1. pristine (0001) facet of α-phase Al2O3, I atom (bonded to Ti, and to Al of the surface; I-Ti 2.88 Å, I-surface Al 2.61 Å) of intact adsorbed TiI4, coverage 0.73 per nm²: r2SCAN+rVV10 (remark: partly dissociated, with a bond stretched by over 18%; at best metastable, as a reacted form is lower) z − z(top heavy atom of the adsorbate-free surface) 2.9 angstrom